r²SCAN+rVV10 predicts that Sn2MnTl3Te6 in C2/m has a magnetisation μ0M of 0.12 T and a spin polarisation at the Fermi level of -8 %.

r2SCAN gives Ni14FeW in P4/mmm a magnetisation μ0M of 0.71 T and a spin polarisation at the Fermi level of -76 %.

r²SCAN+rVV10 predicts that YLa2As2 in P4/mbm has a magnetisation μ0M of 0.053 T and a spin polarisation at the Fermi level of 40 %.

r²SCAN+rVV10 predicts that NpMgAc2S6 in P21/c has a magnetisation μ0M of 0.14 T.

r2SCAN predicts that Ru5CrTa6 in Cmmm has a magnetisation μ0M of 0.063 T and a spin polarisation at the Fermi level of 36 %.

r2SCAN gives Zr3CoAl3Si2 in P-62m a magnetisation μ0M of 0.12 T and a spin polarisation at the Fermi level of -1 %.

r2SCAN gives Ta2V3W6 in C2/m a magnetisation μ0M of 0.051 T and a spin polarisation at the Fermi level of -10 %.

r²SCAN+U predicts that BaMn2F6 in P-31m has a magnetisation μ0M of 0.77 T.

r2SCAN gives Co5Pt in P4/mmm a magnetisation μ0M of 1.63 T and a spin polarisation at the Fermi level of -65 %.

r2SCAN predicts that NiCoFe14 in Cmmm has a magnetisation μ0M of 2.51 T and a spin polarisation at the Fermi level of -51 %.

r2SCAN predicts that MoNpTlO6 in P-31c has a magnetisation μ0M of 0.15 T.

r²SCAN+U predicts that Pu3NaRb2O12 in R-3m has a magnetisation μ0M of 0.037 T.